Simulation summary

Formula, Symmetry, Functional, Bare intraband plasma frequency ħω_p [eV], Smallest eigenvalue of the unscreened plasma frequency tensor [eV], Lowest plasmon energy [eV], Localized surface plasmon resonance quality factor −ε_1/ε_2 at 633 nm, Solar absorptance of an opaque sample [%], Daylight transmission at 10 nm thickness [%]
Ni2FeSi, P4/mmm, r2SCAN, 1.75, 1.30, 19.62, 0.14, 37, 14